Calculated properties

According to HSE12, CoPt$_{2}$Cu$_{3}$ (#63) (remark: doubtful) has a mixing enthalpy with respect to P63/mmc CoCu and P63/mmc PtCu of -69.67 meV per atom.